compound & symmetry & system & method & electron work function [eV] & expt. \\
\hline
hexagonal HfMnGe & P-62m, #189 & (10-10) surface, slab thickness = 11.3 Å & PBEsol & 3.8 & - \\
orthorhombic PtGe2 & Pnnm, #58 & (001) surface, slab thickness = 4.4 Å & PBE & 4.7 & - \\
orthorhombic TaNbP2 & Imm2, #44 & (100) surface, slab thickness = 9.9 Å & PBE & 4.6 & - \\
monoclinic SnGeSb2Te5 & Cm, #8 & (010) surface, slab thickness = 9.3 Å & LDA & 4.8 & - \\
Au & - & (001)-cut slab, roughly 10 angstroms thick & PBE & 5.1 & - \\
MgO & - & (110)-cut slab, around 10 angstroms thick, outermost magnesium swapped out for nickel & PBE & 5.6 & - \\
D023 TiAl3 & I4/mmm & (100) surface, 5.8 Å film & PBE & 4.4 & - \\
NbSi2 & - & (0001)-cut slab, around 9 angstroms thick, outermost niobium swapped out for molybdenum & PBEsol & 4.5 & - \\
γ''-FeN & - & (110) surface, slab thickness = 10.5 Å & PBE & 5.0 & - \\
rock-salt TaC & - & (110) surface, slab thickness = 6.3 Å & PBEsol & 4.3 & TaC (Fm-3m): work function = 3.8 eV \\
cubic LiAg2Ga & Fm-3m, #225 & (110) surface, slab thickness = 4.4 Å & PBE & 3.6 & - \\
orthorhombic NiSi & Pmmn, #59 & (100) surface, slab thickness = 17.7 Å & r2SCAN & 4.9 & NiSi (Pnma): work function = 4.84 eV (approximate value) \\